At the r²SCAN with a full core hole level, an O atom (neighbours Ga at 1.86 Å (which has 4 O), Ga at 1.91 Å (4 O), Zn at 2.05 Å (4 O), Zn at 2.05 Å (4 O); 3.43 Å from the defect) at an O vacancy (charge +2; the missing O was bonded to 1 Ga and 2 Zn; nearest metals Zn at 2.5 Å, Zn at 2.5 Å, Ga at 2.9 Å, Ga at 3.1 Å and Ga at 3.4 Å) in amorphous Ga-Zn-O with Ga:Zn = 1:2 (remark: such values missed their lab check; a learned potential made the glass; includes a lasting rearrangement of the glass) shows a shift of the onset of the O K-edge absorption (relative to the same atom without the defect) of 0.23 eV and a shift of the centroid of the O K-edge absorption (relative to the same atom without the defect) of 0.12 eV.
According to r²SCAN with a full core hole, an O atom (neighbours In at 2.02 Å (which has 5 O), In at 2.03 Å (6 O), Zn at 2.09 Å (5 O); 3.99 Å from the defect) at an O vacancy (charge +2; the missing O was bonded to 4 In; nearest metals In at 2.0 Å, In at 2.6 Å, In at 2.6 Å, In at 2.7 Å and In at 3.6 Å) in a-In–Ga–Zn–O with cation ratio In:Ga:Zn = 4:1:1 (remark: such values missed their lab check; a learned potential made the glass; includes a lasting rearrangement of the glass) has a shift of the onset of the O K-edge absorption (relative to the same atom without the defect) of -0.30 eV and a shift of the centroid of the O K-edge absorption (relative to the same atom without the defect) of -0.21 eV.
At the r²SCAN with half a core hole level, an O atom (neighbours Ga at 1.85 Å (which has 4 O), Ga at 1.86 Å (4 O), In at 2.13 Å (5 O); 3.92 Å from the defect) at an O vacancy (charge 0; the missing O was bonded to 1 In and 3 Ga; nearest metals In at 1.8 Å, Ga at 2.0 Å, Ga at 2.3 Å, Ga at 2.3 Å and Zn at 3.5 Å) in a-In–Ga–Zn–O with cation ratio In:Ga:Zn = 2:3:1 (remark: such values missed their lab check; a learned potential made the glass) shows a shift of the onset of the O K-edge absorption (relative to the same atom without the defect) of 0.14 eV and a shift of the centroid of the O K-edge absorption (relative to the same atom without the defect) of -0.24 eV.
At the LAK with a full core hole on r²SCAN geometries level, an O atom (neighbours Zn at 1.91 Å (which has 3 O), Zn at 1.98 Å (4 O), Zn at 2.10 Å (4 O), In at 2.36 Å (5 O); 2.61 Å from the defect) at an O vacancy (charge 0; the missing O was bonded to 2 In and 2 Zn; nearest metals Zn at 1.8 Å, In at 2.2 Å, In at 2.2 Å, Zn at 2.4 Å and Zn at 3.1 Å) in amorphous In-Zn-O with In:Zn = 1:3 (remark: such values missed their lab check; a learned potential made the glass; it may ionize in a larger cell) shows a shift of the onset of the O K-edge absorption (relative to the same atom without the defect) of -0.33 eV and a shift of the centroid of the O K-edge absorption (relative to the same atom without the defect) of -0.02 eV.